First-principles data

- (100) Ag2PdSn surface [Pmn21], 4.7 Å film: DFT-PBEsol (remark: doubtful) density of states within about 0.2 eV of the Fermi level 0.442 states/eV per atom
- NbSe2 [P63/mmc], sheet, 2 layers: DFT (LDA) density of states within about 0.2 eV of the Fermi level 0.746 states/eV per atom
- 1T-TiSSe: rev-vdW-DF2 density of states within about 0.2 eV of the Fermi level 0.233 states/eV per atom, mean Fermi velocity 3.508 10⁵ m/s
- (110) NiCoAl surface [F-43m], 9.7 Å film: DFT-PBE density of states within about 0.2 eV of the Fermi level 1.334 states/eV per atom, spin polarisation near the Fermi level -68.08 %, largest spin moment on one atom 1.309 μB
- Fe2P-type Pt2Ge [P-62m]: SCAN density of states within about 0.2 eV of the Fermi level 0.186 states/eV per atom
- CoFe [Cmmm], (100) surface, 5.6 Å film: WC density of states within about 0.2 eV of the Fermi level 1.155 states/eV per atom, spin polarisation near the Fermi level -61.44 %, largest spin moment on one atom 2.788 μB
- antifluorite Mg2Pb: DFT-PBE density of states within about 0.2 eV of the Fermi level 0.110 states/eV per atom
- TiSi2, (001) film, about 8 Å thick: PBE+SOC density of states within about 0.2 eV of the Fermi level 0.775 states/eV per atom
- Ca2N, (11-20) thin film, about 9 Å thick, with Ba for the outermost Ca: DFT (r2SCAN) density of states within about 0.2 eV of the Fermi level 0.334 states/eV per atom
- (11-20) BiInAsSb surface [R3m], 8.2 Å film: DFT-PBE density of states within about 0.2 eV of the Fermi level 0.309 states/eV per atom
- (100) Ti2SiGe3 surface [C2], 8.7 Å film: DFT (r2SCAN) density of states within about 0.2 eV of the Fermi level 0.497 states/eV per atom
- (010) PtPdSi2 surface [Pmc21], 6.1 Å film: vdW-DF-cx density of states within about 0.2 eV of the Fermi level 0.483 states/eV per atom
- ZrHfC2 [R-3m]: DFT (r2SCAN) density of states within about 0.2 eV of the Fermi level 0.127 states/eV per atom
- TiTaAlC [P-3m1]: DFT (r2SCAN) density of states within about 0.2 eV of the Fermi level 0.261 states/eV per atom
- (010) Ba2PdO3 surface [Immm], 6.2 Å film: DFT-PBE density of states within about 0.2 eV of the Fermi level 0.631 states/eV per atom
- Ag2In3, (0001) thin film, about 12 Å thick, with Sb for the outermost In: DFT-PBEsol (remark: doubtful) density of states within about 0.2 eV of the Fermi level 0.454 states/eV per atom